{"formula": "bare Si(111)-(2×2) with adatoms and rest atoms, with adsorbed CO", "case": "associative (non-dissociative) adsorption at 0.65 nm⁻²", "xc": "r²SCAN+rVV10", "remark": "at best metastable, as a reacted form is lower in r2SCAN+rVV10", "shortest bond from adsorbate C to surface Si [Å]": 1.88, "largest change in C-O bond length on adsorption [Å]": 0.012}
{"formula": "CH3 adsorbed on the (100) face of CoSi terminated by both cobalt and silicon and already bearing 13.7 silicon adatoms per square nanometer", "case": "lateral cell area: 1.17 nm²", "xc": "rev-vdW-DF2", "shortest bond from adsorbate C to surface Si [Å]": 1.89, "C-H bond length within the adsorbate [Å]": 1.10}